Calculated properties

crystal, symmetry, case, theory, remark, result
a shorted capacitor of polar (Pca21) ZrO2 (001) between Ti-ended TiN(111) electrodes, -, "8 cation planes thick, rock-salt TiN strained to fit the film, abrupt single-domain model, polarization counted from cubic fluorite, with 1/2 N added for each outermost cation at its top interface", r2SCAN+rVV10, "not checked against measurements; a band edge is near the Fermi level in r2SCAN+rVV10, so carriers may spill into the film; electrons in the film probably pin an interface's barrier; such voltages were far off in lab checks, mostly with the wrong sign", "built-in voltage (top electron barrier minus bottom, at zero displacement field) 0.16 V"
copper dialuminide (CuAl2), I4/mcm, "randomly placed Sn atoms on Al sites, 6.2 per 100 lattice sites, or 9% of the Al sites", PBEsol, -, density of states at the Fermi level 0.32 states/(eV atom)
amorphous As2Se3, -, "reaction Se-Se + HF → Se-F + H-Se of one molecule with one Se-Se bond, at one 2.37 Å bond picked as typical, with the attacked Se bonded to 1 Se and 1 As, and the leaving Se to 1 Se and 1 As at an angle of 90° to the bond", r2SCAN on r2SCAN+rVV10 geometries, the same calculation in r2SCAN+rVV10 missed its lab check on reaction energies; a learned potential made the glass, "reaction energy (from the free gas and the empty glass, negative if favourable) 1.53 eV"
amorphous Si3N4 surface terminated with 4.3 NH2 and 4.3 NH per nm², -, "etch step (*N)2SiF2 + HF(g) + HF(g) → (*N)SiF3 + *NH + HF(g) (HF breaking the Si-N back bond, with a second HF as the proton's relay; once the site has reacted with 1 HF), at the Si that starts bonded to F at 1.59, F at 1.61, N at 1.73 and N at 1.75 Å, whose 1.73 Å bond breaks, 1.16 nm² cell", HSE06-D3(BJ)//r2SCAN+rVV10 with a ωB97M-V cluster correction, "r2SCAN+rVV10 missed its lab check on barriers; a higher saddle may lie on the way; a proton is already shared or passed in the adsorbed state; its edge-sharing tetrahedra may be unusually reactive; one patch of a glass that a learned potential made; one site of one small amorphous model; the surface is metastable, as it has a lower form", "activation barrier (from the adsorbed state) 1.55 eV; overall barrier (largest rise from any state to a later one, desorption included) 1.55 eV"
pristine (100) face of ZrN, -, "ordered monolayer of the phosphonic acid C12H27O3P (R-PO(OH)2 → RPO3H* + ½ H2, R = dodecyl)", BEEF-vdW on rev-vdW-DF2 geometries, this kind of calculation missed its lab check, "packing density with the lowest energy per molecule (out of 3.18, 3.82 and 4.77) 3.18 molecules/nm²"
O vacancy with added H and F near the interface of amorphous SiO2 on amorphous InGaZnO4, -, 1.2 Å into the amorphous InGaZnO4 from interface 2, r²SCAN, one site in one model; not checked against measurements, binding energy (positive if bound) relative to a free H atom and a free F atom (charge +1 before and after) 7.97 eV; binding energy (positive if bound) relative to a free H atom and a free F atom (charge 0 before and after) 7.50 eV; binding energy (positive if bound) relative to a free H atom and a free F atom (Fermi level at the CBM of amorphous InGaZnO4) 8.17 eV
"hydroxylated α-Al2O3(0001) (5.1 terminal OH/nm², 5.1 bridging OH/nm²)", -, "N atom (in C4H13N2Si; bonded to 2 C and Si; accepting an H bond from O) of the adsorbed product of the step O-H* + SiH(NMe2)3 → O-SiH(NMe2)2* + HNMe2, coverage 0.73 per nm²", PBEsol ΔSCF on r2SCAN+rVV10 geometries, "its lab check passed, but had no case like this; the product may have lower forms", "core-level N 1s binding energy (from the vacuum level of the adsorbate-free surface, calibrated to one measured line) 404.04 eV"
the intermediate in the aqueous cleavage of the Si-O bond of Si(OH)3-OH by OH⁻, -, "1 further explicit water, etchant at 1 mol/L, associative path; at this point: adduct", B3LYP-D4/C-PCM, -, Si-O distance (bond to the leaving group) 1.781 Å
hydroxylated (-111) face of monoclinic-phase HfO2 bearing 2.3 terminal and 2.3 bridging OH groups per square nanometer, -, "surface O atom (bonded to 2 Hf, and to Ti of the adsorbate; 0.7 Å below the adsorbate-free surface's top heavy atom) beside the adsorbed product of the step O-H* + O-Ti(OiPr)3* → (O)2Ti(OiPr)2* + iPrOH (earlier: Ti(OiPr)4 binds at O-H and loses OiPr as iPrOH), coverage 0.76 per nm²", PBEsol ΔSCF on r2SCAN+rVV10 geometries, "its lab check passed, but had no case like this; the product may have lower forms", "core-level O 1s binding energy (from the vacuum level of the adsorbate-free surface, calibrated to one measured line) 535.18 eV; core-level O 1s binding-energy shift (relative to the substrate's own line) -0.17 eV"
bare GaN(10-10), -, "reaction ZnEt2 → ZnEt* + Et* (dissociative adsorption), 0.99 nm² cell", HSE06-D3(BJ)//r2SCAN+rVV10, -, "calculated gap of the thin slab with its surface states (before the step) 2.82 eV; highest occupied level of the slab (before the step, relative to vacuum) -6.30 eV; lowest unoccupied level of the slab (before the step, relative to vacuum) -3.49 eV; calculated gap of the thin slab with its surface states (with the products adsorbed) 2.87 eV"
TaC(100)-supported Fe_5 cluster (bare support), -, "lowest form found, unreacted with the surface", RPBE, the same calculation in r2SCAN+rVV10 missed its lab check; its magnetic state differs between methods, binding energy per atom against isolated adatoms (positive if bound) 0.82 eV; energy to detach one atom as an isolated adatom 0.95 eV; energy per atom relative to the bulk metal 0.84 eV; binding energy per atom against free atoms (positive if bound) 3.42 eV; energy to split into adsorbed clusters of 3 and 2 atoms 1.39 eV
a-In–Ga–Zn–O with cation ratio In:Ga:Zn = 1:1:2, -, "O atom (bonded to 3 In at 2.02 to 2.15 Å), defect-free, quenched sample 7", HSE06 on r2SCAN geometries, such values missed their lab check; a learned potential made the glass, quadrupole coupling C_Q of ¹⁷O 4.72 MHz
V_O + N near the interface of a-HfO2 on a-In3GaZn2O8, -, 0.5 Å into the amorphous In3GaZn2O8 from interface 2, HISS, one site in one model; a metastable level in HSE06; the glass itself may hold the carrier; the defect moves or rebonds away from this site; includes a wider rearrangement of the stack; the same calculation in HSE06 missed its lab check, transition level above valence band of amorphous In3GaZn2O8 (+5/+4) 2.26 eV
ferroelectric Pca2_1 HfO2(001) film sandwiched between Ti-terminated TiN(111) electrodes under short-circuit conditions, -, "8 cation planes thick, rock-salt TiN strained to fit the film, abrupt single-domain model, polarization counted from cubic fluorite, with 1/2 O added for each outermost cation at its top interface, polarized toward the top interface, planes counted from the interface that the polarization points away from", r2SCAN+rVV10, not checked against measurements, out-of-plane polar cation-anion offset in cation plane 8 0.02 Å
the gas-phase oxidative addition RhCl(PF3) + HF → RhHClF(PF3), -, -, ωB97X-D3(BJ), -, "activation entropy at 298 K and 1 bar (from separated reactants, singlet path) -144.5 J/(mol K); zero-point contribution to the activation enthalpy (from separated reactants, singlet path) -0.8 kJ/mol"
gas-phase protolysis Cu(acac)2 + HN(CH3)2 → Cu(N(CH3)2)(acac) + Hacac, -, "Hacac: acetylacetone (enol), acac: acetylacetonate", PW6B95-D3(BJ)//ωB97X-D3(BJ), the same calculation in ωB97M-V missed its lab check on transition metals' reaction enthalpies, reaction enthalpy at 298 K 87.0 kJ/mol